DFT results

| Crystal | Functional | Density of states within about 0.2 eV of the Fermi energy [states/eV per atom] | Average v_F [10⁵ m/s] |
|---|---|---|---|
| L21-TiNi₂Al | PW91 | 0.868 | 3.071 |